Computed values

With r2SCAN+rVV10, we obtain for orthorhombic CaTiO3(010) covered by TiO2(112) [I41/amd] a separation work of 1.63 J/m2, a minimum interfacial distance of 1.86 Å and an interfacial dipole of 1.08 eV.